Simulation summary

the reaction CH3C(CH2)OH* → CH3C(CH)OH* + H* on Ru(10-11) by optB88-vdW//rev-vdW-DF2 (remark: not checked against measurements) → energy of reaction with all species adsorbed separately -0.34 eV
the reaction MoO2F* → MoOF* + O* on Mo(111) by rev-vdW-DF2 (remark: this method puts whole depositions too far uphill) → energy of reaction with all species adsorbed separately 0.43 eV